{"compound": "AlFeLa2O6", "space_group": "R-3", "method": "r2SCAN+U", "formation energy from the elements [eV atom⁻¹]": -3.26}